Calculated properties

## wurtzite beryllium oxide, Ge_Be, neutral, 1e20 defects/cm³, averaged over directions
r²SCAN + T-matrix and Boltzmann transport results
remark: this method missed its lab check
300 K lattice thermal conductivity with phonon MFPs boundary-limited to 20 nm: 39.7 W/mK
300 K lattice thermal conductivity with phonon MFPs boundary-limited to 100 nm: 75.8 W/mK
300 K lattice thermal conductivity with phonon MFPs boundary-limited to 1000 nm: 103 W/mK

## c-silicon, nearest-neighbor V_Si–F_i pair, in its lowest form at each charge
DD-r²SCAN results
relaxation volume for q = +1, EF at the VBM: 1.7 Å^3
ΔV_rel (q = +1, EF = EC): -1.0 Å^3
min. slope of formation energy vs. (001) biaxial tensile strain across orientational variants of the defect, q = +1, EF = VBM: -13 meV/%
biaxial strain coefficient of the defect formation energy ((001) plane, tensile positive), highest value over all orientations, charge state +1, Fermi energy at the valence-band edge: -13 meV/%
minimum ∂E_form/∂ε over orientations, uniaxial tension along [110] with lateral relaxation, charge state +1, Fermi level at Ev: -45 meV/%
max. dE_f/dε over orientations (uniaxial stress ∥ [110], tensile ε > 0, q = +1, EF = E_VBM): 33 meV/%